First-principles data

densified amorphous SiO2, one H2O molecule, at one cell's bottleneck, in a ring of 6 Si and 6 O atoms, centred 2.13 Å from the nearest atom of the undisturbed glass, closest contact H to O 1.92 Å, at the transition state by r2SCAN+rVV10 (remark: the glass is a bond-switching model) -> ω_harm of the guest (highest mode, fixed host) 3820 cm^-1, 2nd highest guest harmonic frequency in the frozen-host approximation 3660 cm^-1, 3rd largest harmonic wavenumber of the guest species with the host immobilized 1630 cm^-1, 4th highest harmonic frequency of the guest (host atoms fixed) 630 cm^-1, 5th highest harmonic frequency of the guest (host atoms fixed) 550 cm^-1, 6th highest harmonic frequency of the guest (host atoms fixed) 460 cm^-1